First-principles data

MACE-MPA-0 (machine-learned potential) gives a neutral Fe-site vacancy in YFePdSi2 (#119) (25-atom host supercell, chemical potentials taken from the elemental phases) a defect formation energy of 1.12 eV. vdW-DF-C09 predicts that a neutral Pd-site vacancy (7-fold site) in Pd2Te3 (#164) (tellurium-rich, 30 atoms/cell) (remark: doubtful: it includes the strain energy of another functional's geometry) has a defect formation energy of 0.38 eV. PBEsol predicts that neutral Pd on the Zr site in Zr3Co2PdAl3 (#157) (27-atom host supercell, chemical potentials taken from the elemental phases) has a defect formation energy of 1.16 eV. r2SCAN gives a neutral C vacancy (next to 3 Mo and 3 Zr) in Ti2ZrMoC4 (R3m) (32-atom cell, from the pure elements) a defect formation energy of 0.21 eV. r2SCAN predicts that a neutral As-site vacancy (site 1 of 2) in Ga6P3As2Sb (#8) (36-atom host supercell, chemical potentials taken from the elemental phases) (remark: doubtful) has a defect formation energy of 2.97 eV. r2SCAN gives neutral O in an interstitial position in BaPd2P (#141) (32-atom host supercell, chemical potentials taken from the elemental phases) a defect formation energy of -2.37 eV. HSE06 predicts that a neutral Nb-site vacancy (site 4 of 5) in TaNb7P8 (#38) (32-atom host supercell, chemical potentials taken from the elemental phases) (remark: doubtful: it includes the strain energy of another functional's geometry) has a defect formation energy of 5.18 eV. PET-OMAD-S (machine-learned potential) predicts that a neutral native Se interstitial in Cd4HgZnSe6 (#156) (48-atom host supercell, chemical potentials taken from the elemental phases) has a defect formation energy of 1.32 eV. HSE06 gives a neutral native K interstitial in KLiHgF6 (#149) (27-atom host supercell, chemical potentials taken from the elemental phases) (remark: doubtful: it includes the strain energy of another functional's geometry) a defect formation energy of -6.52 eV. r2SCAN+rVV10 predicts that neutral Pt on the Nb site in Nb2PtNi (#123) (32-atom host supercell, chemical potentials taken from the elemental phases) has a defect formation energy of -0.06 eV. PET-OMat-S (machine-learned potential) gives a neutral C-site vacancy (next to 1 Cr and 5 Ti) in CrTi3C2N2 (#99) (32-atom host supercell, chemical potentials taken from the elemental phases) a defect formation energy of 0.58 eV. HSE06 predicts that a neutral native Ag interstitial in Ca4MgAg (#123) (24-atom host supercell, chemical potentials taken from the elemental phases) (remark: doubtful: it includes the strain energy of another functional's geometry) has a defect formation energy of 0.30 eV. r2SCAN predicts that a neutral Rh vacancy in LaRh4Ge2 (P42/mnm) (28-atom cell, from the pure elements) has a defect formation energy of 1.89 eV. PET-OMat-S (machine-learned potential) predicts that a neutral vanadium-site vacancy in VRuFePt (#47) (32-atom host supercell, chemical potentials taken from the elemental phases) has a defect formation energy of 2.79 eV. PET-OMat-S (machine-learned potential) predicts that a neutral native Ga interstitial in In2GaAlP4 (#38) (32-atom host supercell, chemical potentials taken from the elemental phases) has a defect formation energy of 2.55 eV. MS1 gives a neutral Rh-site vacancy (site 1 of 4) in Rh8Pt3 (#12) (rhodium-rich, 33 atoms/cell) (remark: doubtful: it includes the strain energy of another functional's geometry) a defect formation energy of 1.54 eV.